First-principles data

| Compound | Symmetry | Method | Result |
|---|---|---|---|
| Pd2AgAs | Cmcm, #63 | r2SCAN meta-GGA | imaginary part of the interband dielectric function at 0.5 eV 64; imaginary part of the interband dielectric function at 0.75 eV 51; imaginary part of the interband dielectric function at 1 eV 36; imaginary part of the interband dielectric function at 1.25 eV 26; imaginary part of the interband dielectric function at 1.5 eV 21; imaginary part of the interband dielectric function at 2 eV 17 |
| Sr2Pt5Si4 | Fmmm, #69 | r2SCAN meta-GGA | imaginary part of the interband dielectric function at 3 eV 7.6; imaginary part of the interband dielectric function at 5 eV 6.2 |